[DFT-r2SCAN] ZnTe (space group F-43m) doped with I to 1.1×10²¹ cm⁻³ (6.25% substitution of Te), regular array of uncharged dopant atoms, r2SCAN+rVV10-optimized cell of the undoped host, spin-orbit effects omitted (remark: the same calculation in HSE06 missed its lab check): theoretical change in the band gap (undoped host with as many electrons in jellium) = -0.015 eV
[TASK on r2SCAN geometries] AlSb (space group F-43m) doped with Ge to 1.1×10²¹ cm⁻³ (6.25% substitution of Sb), regular array of uncharged dopant atoms, r2SCAN+rVV10-optimized cell of the undoped host, spin-orbit effects omitted (remark: the same calculation in HSE06 missed its lab check): theoretical change in the band gap (undoped host with as many holes in jellium) = 0.039 eV, optical effective mass (undoped host with as many holes in jellium) = 0.437 m_e, unscreened plasma energy (undoped host with as many holes in jellium) = 1.84 eV
[TASK on r2SCAN geometries] cubic BN (F-43m) with Si on 6.25% of the B sites (5.3×10²¹ cm⁻³), periodic array of neutral dopants, at the undoped r2SCAN lattice, no spin-orbit coupling (remark: the same calculation in HSE06 missed its lab check): theoretical change in the band gap (undoped host with as many electrons in jellium) = -0.117 eV, optical effective mass (undoped host with as many electrons in jellium) = 0.450 m_e, unscreened plasma energy (undoped host with as many electrons in jellium) = 4.03 eV
[TASK on r2SCAN geometries] Zn-site-doped ZnTe (F-43m) with 2.8×10²⁰ Li atoms per cm³ (1.56% of that sublattice), regular array of uncharged dopant atoms, r2SCAN+rVV10-optimized cell of the undoped host, spin-orbit effects omitted (remark: the same calculation in HSE06 missed its lab check): theoretical change in the band gap (undoped host with as many holes in jellium) = 0.000 eV, rise of the absorption edge (undoped host with as many holes in jellium) = 0.199 eV, optical effective mass (undoped host with as many holes in jellium) = 0.508 m_e, unscreened plasma energy (undoped host with as many holes in jellium) = 0.869 eV
[TASK on r2SCAN geometries] ZnSe (space group F-43m) doped with Br to 1.4×10²¹ cm⁻³ (6.25% substitution of Se), neutral dopants in a periodic supercell, undoped r2SCAN lattice parameters, without SOC (remark: the same calculation in HSE06 missed its lab check): theoretical change in the band gap (undoped host with as many electrons in jellium) = -0.075 eV
[DFT-r2SCAN] ZnTe (space group F-43m) doped with Na to 1.1×10²¹ cm⁻³ (6.25% substitution of Zn), regular array of uncharged dopant atoms, r2SCAN+rVV10-optimized cell of the undoped host, spin-orbit effects omitted (remark: the same calculation in HSE06 missed its lab check): theoretical change in the band gap (undoped host with as many holes in jellium) = 0.020 eV, rise of the absorption edge (undoped host with as many holes in jellium) = 0.472 eV, optical effective mass (undoped host with as many holes in jellium) = 0.547 m_e, unscreened plasma energy (undoped host with as many holes in jellium) = 1.67 eV
[DFT-r2SCAN] Cd-site-doped CdTe (F-43m) with 4.5×10²⁰ Al atoms per cm³ (3.12% of that sublattice), regular array of uncharged dopant atoms, r2SCAN+rVV10-optimized cell of the undoped host, spin-orbit effects omitted (remark: the same calculation in HSE06 missed its lab check): theoretical change in the band gap (undoped host with as many electrons in jellium) = -0.011 eV
[TASK on r2SCAN geometries] AlSb (F-43m) with Be on 1.56% of the Al sites (2.7×10²⁰ cm⁻³), periodic array of neutral dopants, at the undoped r2SCAN+rVV10 lattice, no spin-orbit coupling (remark: the same calculation in HSE06 missed its lab check): theoretical change in the band gap (undoped host with as many holes in jellium) = 0.010 eV, optical effective mass (undoped host with as many holes in jellium) = 0.395 m_e, unscreened plasma energy (undoped host with as many holes in jellium) = 0.967 eV
[LAK on r2SCAN geometries] Al_Mg-doped MgZnO2 (Pmc2_1, 3.12% of Mg sites, 6.6×10^20 cm^-3), chemically ordered alloy, periodic neutral impurities, r2SCAN lattice of the undoped host, spin-orbit coupling neglected (remark: the same calculation in HSE06 missed its lab check): theoretical change in the band gap (undoped host with as many electrons in jellium) = -0.004 eV, rise of the absorption edge (undoped host with as many electrons in jellium) = 0.742 eV, optical effective mass (undoped host with as many electrons in jellium) = 0.440 m_e, unscreened plasma energy (undoped host with as many electrons in jellium) = 1.44 eV
[TASK on r2SCAN geometries] Si_Mg-doped MgZnO2 (Pmc2_1, 3.12% of Mg sites, 6.6×10^20 cm^-3), chemically ordered alloy, periodic neutral impurities, r2SCAN lattice of the undoped host, spin-orbit coupling neglected (remark: the same calculation in HSE06 missed its lab check): theoretical change in the band gap (undoped host with as many electrons in jellium) = -0.094 eV, rise of the absorption edge (undoped host with as many electrons in jellium) = 0.950 eV, optical effective mass (undoped host with as many electrons in jellium) = 0.511 m_e, unscreened plasma energy (undoped host with as many electrons in jellium) = 1.89 eV
[TASK on r2SCAN geometries] Si3Ge (space group P-4m2) in which Zn replaces 2.08% of the Si atoms (7.5×10²⁰ cm⁻³), ordered-alloy crystal, periodically repeated neutral dopant, C2v site next to 2 Si and 2 Ge, fixed undoped r2SCAN cell, no spin–orbit coupling (remark: the same calculation in HSE06 missed its lab check; another form is close in energy, and other methods may prefer it): theoretical change in the band gap (undoped host with as many holes in jellium) = 0.034 eV, optical effective mass (undoped host with as many holes in jellium) = 0.346 m_e, unscreened plasma energy (undoped host with as many holes in jellium) = 2.45 eV
[TASK on r2SCAN geometries] Te-site-doped CdTe (F-43m) with 2.3×10²⁰ Br atoms per cm³ (1.56% of that sublattice), regular array of uncharged dopant atoms, r2SCAN+rVV10-optimized cell of the undoped host, spin-orbit effects omitted (remark: the same calculation in HSE06 missed its lab check): theoretical change in the band gap (undoped host with as many electrons in jellium) = -0.016 eV, rise of the absorption edge (undoped host with as many electrons in jellium) = 0.718 eV, optical effective mass (undoped host with as many electrons in jellium) = 0.296 m_e, unscreened plasma energy (undoped host with as many electrons in jellium) = 1.02 eV
[LAK on r2SCAN geometries] cubic SrTiO3 (Pm-3m) with La on 12.5% of the Sr sites (2.1×10²¹ cm⁻³), periodic array of neutral dopants, at the undoped r2SCAN lattice, no spin-orbit coupling (remark: the same calculation in HSE06 missed its lab check; forms that distort the whole host were lower): theoretical change in the band gap (undoped host with as many electrons in jellium) = 0.181 eV, optical effective mass (undoped host with as many electrons in jellium) = 0.824 m_e, unscreened plasma energy (undoped host with as many electrons in jellium) = 1.87 eV
[DFT-r2SCAN] Zn-doped Ge (Fd-3m, 3.12 at.% substitutional Zn, 1.4×10²¹ cm⁻³), neutral dopants on a regular lattice, r2SCAN cell of the dopant-free crystal, SOC off, L valley used for the CBM (remark: the same calculation in HSE06 missed its lab check; the band edge that is followed isn't the host's outermost in this method): theoretical change in the band gap (undoped host with as many holes in jellium) = 0.030 eV
[LAK on r2SCAN geometries] Se-site-doped ZnSe (F-43m) with 6.9×10²⁰ As atoms per cm³ (3.12% of that sublattice), neutral dopants in a periodic supercell, undoped r2SCAN lattice parameters, without SOC (remark: the same calculation in HSE06 missed its lab check): theoretical change in the band gap (undoped host with as many holes in jellium) = 0.013 eV, rise of the absorption edge (undoped host with as many holes in jellium) = 0.282 eV, optical effective mass (undoped host with as many holes in jellium) = 0.721 m_e, unscreened plasma energy (undoped host with as many holes in jellium) = 1.15 eV
[LAK on r2SCAN geometries] InAlP2 (space group P-4m2) in which Zn replaces 3.12% of the In atoms (3.4×10²⁰ cm⁻³), chemically ordered alloy, periodic neutral impurities, r2SCAN lattice of the undoped host, spin-orbit coupling neglected (remark: the same calculation in HSE06 missed its lab check): theoretical change in the band gap (undoped host with as many holes in jellium) = 0.013 eV, optical effective mass (undoped host with as many holes in jellium) = 0.637 m_e, unscreened plasma energy (undoped host with as many holes in jellium) = 0.858 eV
[TASK on r2SCAN geometries] ZnO in the P63mc structure containing 5.9×10²⁰ lanthanum impurities per cubic centimeter on 1.39% of the zinc lattice positions, neutral dopants in a periodic supercell, undoped r2SCAN lattice parameters, without SOC (remark: the same calculation in HSE06 missed its lab check): theoretical change in the band gap (undoped host with as many electrons in jellium) = -0.029 eV, rise of the absorption edge (undoped host with as many electrons in jellium) = 0.857 eV, optical effective mass (undoped host with as many electrons in jellium) = 0.397 m_e, unscreened plasma energy (undoped host with as many electrons in jellium) = 1.43 eV
[DFT-r2SCAN] AlP (space group F-43m) doped with Si to 1.5×10²¹ cm⁻³ (6.25% substitution of Al), neutral dopants in a periodic supercell, undoped r2SCAN lattice parameters, without SOC (remark: the same calculation in HSE06 missed its lab check): theoretical change in the band gap (undoped host with as many electrons in jellium) = -0.021 eV, optical effective mass (undoped host with as many electrons in jellium) = 0.455 m_e, unscreened plasma energy (undoped host with as many electrons in jellium) = 2.15 eV
[LAK on r2SCAN geometries] In-site-doped InP (F-43m) with 6.1×10²⁰ Hg atoms per cm³ (3.12% of that sublattice), regular array of uncharged dopant atoms, r2SCAN+rVV10-optimized cell of the undoped host, spin-orbit effects omitted (remark: the same calculation in HSE06 missed its lab check): theoretical change in the band gap (undoped host with as many holes in jellium) = 0.009 eV, rise of the absorption edge (undoped host with as many holes in jellium) = 0.324 eV, optical effective mass (undoped host with as many holes in jellium) = 0.554 m_e, unscreened plasma energy (undoped host with as many holes in jellium) = 1.24 eV
[TASK on r2SCAN geometries] Ge (Fd-3m) with V on 3.12% of the Ge sites (1.4×10²¹ cm⁻³), periodic array of neutral dopants, at the undoped r2SCAN lattice, no spin-orbit coupling, conduction band edge taken at L (remark: the same calculation in HSE06 missed its lab check; the band edge that is followed isn't the host's outermost in this method): theoretical change in the band gap (undoped host with as many holes in jellium) = 0.017 eV
[HSE06 on r2SCAN+rVV10 geometries] 2H-WSe2 (P63/mmc) substitutionally doped with antimony to 6.7×10²⁰ cm⁻³ (2.08% of the selenium sites), bulk layered compound, periodic impurities in the neutral charge state, lattice vectors from r2SCAN+rVV10 before doping, SOC off (remark: this method missed its lab check): theoretical change in the band gap (undoped host with as many holes in jellium) = -0.030 eV
[DFT-r2SCAN] Nb_Mg-doped MgZnO2 (Pmc2_1, 3.12% of Mg sites, 6.6×10^20 cm^-3), chemically ordered alloy, periodic neutral impurities, r2SCAN lattice of the undoped host, spin-orbit coupling neglected (remark: the same calculation in HSE06 missed its lab check): theoretical change in the band gap (undoped host with as many electrons in jellium) = -0.014 eV, rise of the absorption edge (undoped host with as many electrons in jellium) = 0.747 eV, optical effective mass (undoped host with as many electrons in jellium) = 0.438 m_e, unscreened plasma energy (undoped host with as many electrons in jellium) = 1.44 eV
[DFT-r2SCAN] anatase TiO2 (I41/amd) with F on 0.781% of the O sites (4.6×10²⁰ cm⁻³), periodic array of neutral dopants, at the undoped r2SCAN lattice, no spin-orbit coupling (remark: the same calculation in HSE06 missed its lab check): theoretical change in the band gap (undoped host with as many electrons in jellium) = 0.021 eV, optical effective mass (undoped host with as many electrons in jellium) = 0.773 m_e, unscreened plasma energy (undoped host with as many electrons in jellium) = 0.903 eV
[HSE06 on r2SCAN geometries] GaAlAs2 (space group P-4m2) in which Zn replaces 6.25% of the Al atoms (6.8×10²⁰ cm⁻³), chemically ordered alloy, periodic neutral impurities, r2SCAN lattice of the undoped host, spin-orbit coupling neglected (remark: this method missed its lab check): theoretical change in the band gap (undoped host with as many holes in jellium) = -0.014 eV, rise of the absorption edge (undoped host with as many holes in jellium) = 0.247 eV, optical effective mass (undoped host with as many holes in jellium) = 0.468 m_e, unscreened plasma energy (undoped host with as many holes in jellium) = 1.42 eV